Computed values

Hf4Mn in I4/m, Zr_Hf, 1 in 20 by HSE06 hybrid DFT -> energy of substitution 0.03 eV
ordered InP0.5Sb0.5 in P1, Bi_Sb (site 2 of 2), 1 in 9 by optB88-vdW (remark: doubtful: it includes the strain energy of another functional's geometry) -> energy of substitution 0.30 eV
CaHf2Ir2 in I4/mmm, Zr_Hf, 1 in 10 by HSE06 hybrid DFT -> energy of substitution 0.10 eV
Na2CdGeSe4 in I-4, Ga_Ge, 1 in 4 by DFT (PBEsol) -> energy of substitution 0.37 eV
La4Ti3O12 in R-3, Mn_Ti (site 2 of 2), 1 in 6 by r2SCAN+rVV10 -> energy of substitution 4.04 eV
ordered Mg0.5Cd0.5S in P3m1, Ag_Cd (site 2 of 3), 1 in 9 by DFT-LDA (remark: doubtful: it includes the strain energy of another functional's geometry) -> energy of substitution 1.93 eV
La6Sn2NO in Fm-3m, F_O, 1 in 4 by HSE06 hybrid DFT (remark: doubtful) -> energy of substitution 0.80 eV
CuMn5S8 in I-4m2, Al substituting for Mn (4-fold site), 1 in 10 by optB88-vdW (remark: doubtful: it includes the strain energy of another functional's geometry) -> energy of substitution -1.09 eV
ordered Mg0.5Zn0.5O in Pmma, Ga_Zn (site 1 of 2), 1 in 8 by DFT (PBEsol) -> energy of substitution 1.17 eV
C15 ScIr2 in Fd-3m, Lu substituting for Sc, 1 in 8 by DFT-LDA (remark: doubtful: it includes the strain energy of another functional's geometry) -> energy of substitution -0.17 eV
BeCd2O3 in Cmc2_1, Zn_Cd, 1 in 16 by r2SCAN meta-GGA -> energy of substitution -0.69 eV
Zr3S3Se2Te in P3m1, Sb_Zr (next to 6 S), 1 in 12 by DFT-LDA (remark: doubtful: it includes the strain energy of another functional's geometry) -> energy of substitution 4.43 eV